First-principles data

crystal & space group & case & method & remark & result & experiment \\
\hline
Si$_{3}$GeO$_{8}$ & C2 & - & rigid-ion Morse (force field) & - & volume 14 Å³ per atom & - \\
Cd2ZnS2Se & P3m1 & As substituting for S (next to 3 Cd and 1 Zn), 25% As & DFT (PBE) & doubtful & net spin magnetisation per cell 0.184 μB; maximum spin magnetic moment on a single atom 0.060 μB & - \\
spinel MnIn$_{2}$O$_{4}$ & - & neutral $\mathrm{In_{Mn}}$ center, relative to the pure elements, supercell of 28 atoms & DFT (PBEsol) & doubtful & E$_{f}$ 0.2 eV & - \\
In$_{5}$P$_{2}$As$_{2}$Sb & Cm & neutral $\mathrm{V_{In}}$ center (site 5 of 5), relative to the pure elements, supercell of 30 atoms & DFT-LDA & - & E$_{f}$ 1.6 eV & - \\
B2 BeCo & - & $\mathrm{As_{Be}}$ center, 1 out of 16 & DFT-LDA & doubtful: it includes the strain energy of another functional's geometry & ΔE$_{sub}$ -0.5 eV & - \\
MgCdZn2S4 & P3m1 & (11-20) surface, 9.8 Å film & PET-MAD-S 1.6 (machine-learned potential) & - & specific surface energy 0.5 J m-2 & - \\
cubic dimagnesium germanide & - & $\mathrm{Sn_{Ge}}$ center, 1 out of 16 & r2SCAN+D3(BJ) & - & calculated largest gap near E$_{F}$ 0.371 eV; calculated highest occupied to lowest unoccupied eigenvalue gap 0.371 eV & undoped Mg2Ge (Fm-3m): band gap = 0.57 eV \\
PdAu & Pm-3m & (110) surface, 11.4 Å film & DFT-LDA & - & workfunction 5.6 eV & - \\
Lu$_{4}$ScGaAl$_{2}$O$_{12}$ & R3 & - & LAK & doubtful: it includes the strain energy of another functional's geometry & ΔE$_{mix}$ vs. R3 Lu$_{2}$GaAlO$_{6}$ and R3 Lu$_{2}$ScAlO$_{6}$ 2.725 meV/atom & - \\
Ti$_{8}$C$_{2}$SeS & C222 & - & SCAN & - & volume 16 Å³ per atom & - \\
sodium copper selenide (NaCuSe) & P4/nmm & - & PBE+D4 & doubtful: it includes the strain energy of another functional's geometry & ΔH$_{f}$ -0.5 eV/atom & - \\
scandium indium nitride (Sc$_{2}$InN$_{3}$) & P-3m1 & $\mathrm{Si_{In}}$ center, biaxial ε$_{∥}$ = +3% in (0001) ({111} in cubic indices), 1/4 substitution & DFT-LDA & - & calculated largest gap near E$_{F}$ 0.589 eV; calculated highest occupied to lowest unoccupied eigenvalue gap 0.000 eV & - \\